compound & case & functional & normal translational energy En of C at time 3.08 fs [eV] & normal translational energy En of C at time 6.42 fs [eV] & normal translational energy En of C at time 9.5 fs [eV] & normal translational energy En of C at time 13.89 fs [eV] & normal translational energy En of C at time 18.87 fs [eV] & normal translational energy En of C at time 25.56 fs [eV] \\
\hline
4H-SiC(0001) with one H on each top Si atom & recoil ejection of C from the surface, T = 0 K, cell area A = 0.98 nm², E_recoil = 19.71 eV, outward and ⊥ surface, C bound to 4 substrate Si atoms, height −2.10 Å relative to the topmost atom, single trajectory & r²SCAN molecular dynamics & 17.67 & 14.51 & 11.32 & 7.44 & 5.03 & 2.90 \\